First-principles data

RPBE ΔSCF on r2SCAN+rVV10 geometries gives a surface Ta atom (bonded to 5 N, and to F of the adsorbate; 0.6 Å below the adsorbate-free surface's top heavy atom; one of 3 alike) beside intact adsorbed WF6 on bare cubic TaN(100), distorted (coverage 0.65 per nm²) (remark: its lab check passed, but had no case like this; the thin slab distorts; the surface is metastable, as it has a lower form; a lower magnetic state wasn't used; the slab is probably too thin, so it may be 0.4 eV off; a bond of the surface opens) a binding energy offset of the tantalum 4f7/2 photoemission peak from the substrate's own peak of 0.05 eV.
HSE06 ΔSCF on r2SCAN+rVV10 geometries gives a Ta atom (bonded to 5 N) of intact adsorbed Ta(NMe2)5 on fluorinated monoclinic HfO2(-111) with a surface F density of 18.3 × 10¹⁴ cm⁻² (at a coverage of 0.76/nm²) (remark: not checked against measurements; the surface is metastable, as it has a lower form; a bond of the surface opens; less sure for a transition metal in a compound) a Ta 4f7/2 XPS shift relative to Ta bonded to 5 N in pentakis(dimethylamido)tantalum vapor of 3.56 eV.